First-principles data

monoclinic In2Ga3Al3N8 (indium gallium aluminum nitride) (#6) by PBEsol => average distance from In to its 4 nearest neighbors 2.109 angstrom
orthorhombic Ga2AlAs2Sb(100) surface (#31), 8.2-Å-thick slab by HSE06@PBE => VBM depth below vacuum 5.26 eV
rhombohedral Ga2NAs (#160) by PBEsol => volume 16.7 Å³ per atom
NaFeAs (P4/nmm), (100) surface, 5.9 Å film by PBE (remark: doubtful) => mean NN distance 2.522 angstrom, distance between the top and bottom atomic planes of the slab 4.875 angstrom, shortest interatomic distance 2.272 angstrom
CuPt-ordered Ga2PAs(11-20) surface (#160), 5.9-Å-thick slab by r2SCAN => γ_surf 0.85 J/m2
trigonal InGaAlP3 (indium gallium aluminum phosphide) (#156), substitutional silicon impurity at the gallium site, sublattice concentration 1/4 by HSEsol => computed ε(lowest unoccupied) − ε(highest occupied) 0.000 eV
hcp Ru (P63/mmc), neutral Ru vacancy, 36-atom cell, from the pure elements by r2SCAN => formation energy E_f 2.86 eV
Ga4AlSb5 (Imm2), (100) surface, 4.3 Å film by PBEsol => γ_surf 0.49 J/m2